| compound | system | theory | remark | increase in thermal resistivity at 300 K [m K/kW] |
|---|---|---|---|---|
| beta-Si3N4 | arsenic incorporated on the nitrogen sublattice (As_{N}), neutral arsenic relaxed away from the 6h nitrogen position, 1×10²⁰ defects per cm³, mean over crystal directions | PBEsol (partly with r2SCAN force constants) + T-matrix and Boltzmann transport | the same calculation in r2SCAN missed its lab check; may not be converged in the phonon mesh; this method makes the pure crystal's conductivity far too high | 10 |